First-principles data

C30H14F10 (No. 2) / r2SCAN+rVV10 / theoretical bandgap energy 1.4 eV
KNa2CoO4 (I-42m) / hybrid DFT (HSE06) / theoretical bandgap energy 2.3 eV
C13H13FO4S (No. 2) / r2SCAN+rVV10 / theoretical bandgap energy 3.5 eV
PH4At (No. 129) / hybrid DFT (HSE06) / theoretical bandgap energy 4.1 eV
C11H11N3O6S (No. 9) / hybrid DFT (HSE06) / theoretical bandgap energy 2.8 eV
La2CoGeO6 (R-3) / hybrid DFT (HSE06) / theoretical bandgap energy 4.3 eV
U2O2Cl5 (No. 65) / hybrid DFT (HSE06) / theoretical bandgap energy 1.3 eV
Be2CuBaF8 (No. 12) / hybrid DFT (HSE06) / theoretical bandgap energy 4.8 eV
CuCsBrCl (No. 63) / hybrid DFT (HSE06) / theoretical bandgap energy 3.4 eV
CrSbSe (No. 14) / hybrid DFT (HSE06) / theoretical bandgap energy 0.6 eV
PbRb2P2S6 (No. 166) / hybrid DFT (HSE06) / theoretical bandgap energy 1.2 eV
Au3Pd6Sb (No. 11) / hybrid DFT (HSE06) / theoretical bandgap energy 0.0 eV
Hf2Fe5GeB2 (P4/mbm) / DFT (r2SCAN) / theoretical bandgap energy 0.0 eV
VLiRb2Br6 (No. 12) / hybrid DFT (HSE06) / theoretical bandgap energy 2.8 eV
TiZrI6 (No. 12) / hybrid DFT (HSE06) / theoretical bandgap energy 1.4 eV
Ca4Ag (I-42d) / DFT (r2SCAN) / theoretical bandgap energy 0.0 eV
Y2Rb2Se3S (No. 156) / hybrid DFT (HSE06) / theoretical bandgap energy 2.8 eV
Ga2TeS2 (No. 109) / hybrid DFT (HSE06) / theoretical bandgap energy 3.0 eV
B1 cadmium(II) selenide / GW (G₀W₀@HSE06) / theoretical bandgap energy 0.6 eV [measured: CdSe (P63mc): band gap 1.74 eV (300 K)]
Pb4Os6O19 (I23) / hybrid DFT (HSE06) / theoretical bandgap energy 1.0 eV
Co5Fe11 (No. 123) / DFT (r2SCAN) / theoretical bandgap energy 0.0 eV
silver(II) sulphate (AgSO4) (No. 82) / hybrid DFT (HSE06) / theoretical bandgap energy 1.9 eV
Fr2NaMoCl6 (Fm-3m) / hybrid DFT (HSE06) / theoretical bandgap energy 3.6 eV
Li4V5O10 (P1) / hybrid DFT (HSE06) / theoretical bandgap energy 2.2 eV
Ag4PtSc5 (No. 123) / DFT (r2SCAN) / theoretical bandgap energy 0.0 eV
(H3O)2MgZr2(SO4)6·2H2O (No. 1) / hybrid DFT (HSE06) / theoretical bandgap energy 4.3 eV
PuRb2Cs3O6 (No. 12) / hybrid DFT (HSE06) / theoretical bandgap energy 3.4 eV
NbBS (No. 166) / hybrid DFT (HSE06) / theoretical bandgap energy 0.0 eV
Mg4Nb2O9 (P-3c1) / hybrid DFT (HSE06) / theoretical bandgap energy 5.3 eV
Cs2NaSnSb2 (Ibam) / hybrid DFT (HSE06) / theoretical bandgap energy 0.0 eV
Y5Sb4 (No. 193) / r2SCAN+rVV10 / theoretical bandgap energy 0.0 eV
LuBr2Cl (No. 12) / hybrid DFT (HSE06) / theoretical bandgap energy 5.2 eV